First-principles data

[r2SCAN] Rb2NaTa3O9 (space group Amm2), no spin: ρ_calc = 7.56 g cm⁻³, atomisation energy per atom = 6.31 eV per atom
[r2SCAN] cubic calcium palladium antimonide (CaPdSb) (space group F-43m): ρ_calc = 6.14 g cm⁻³, E_compound − E_competing phases = 110 meV/atom, atomisation energy per atom = 3.81 eV per atom, density of states at the Fermi level = 0.74 per eV per atom